r²SCAN gives Cs1 F6 Sb1 Sn1 (P3, trigonal) a ΔHf of -2.62 eV per atom.

r²SCAN gives PdTe (Fm-3m) a ΔHf of -0.29 eV per atom. In the lab, PdTe (P63/mmc) shows a formation enthalpy of -9 kcal/mol, or -0.195 eV/atom (298 K).